Computed values

Within HSE06//r2SCAN+rVV10, the removal of one surface atom as SiCl4(g) on Si(100)-(2×1):H (one H on each dimer atom) after adsorbing 5.1 HCl per nm² (surface unit cell of 1.18 nm²) (remark: not checked against measurements; a rebuilt layer, which a real surface needn't reach; an upper bound) is found to have an E_rem, lowest value among the sites found, any ligands sourced from the surface of 1.98 eV. The removal of one surface atom as Al(g) on S/Al(110) with 6.7 S atoms nm⁻² adsorbed on the originally clean surface (surface unit cell of 0.90 nm²) was studied in RPBE//r2SCAN+rVV10 (remark: not checked against measurements; a rebuilt layer, which a real surface needn't reach; an upper bound), where its E_rem, lowest value among the sites found, any ligands sourced from the surface equals 3.56 eV. The removal of one surface atom as SiCl3(g) on initially bare Si0.5Ge0.5(100), with buckled dimers (p(2×2)), after adsorbing 6.5 HCl per nm² (surface unit cell of 1.23 nm²) was studied in HSE06//r2SCAN+rVV10 (remark: not checked against measurements; a rebuilt layer, which a real surface needn't reach; an upper bound; one random arrangement of the alloy), where its E_rem, lowest value among the sites found, any ligands sourced from the surface equals 2.45 eV.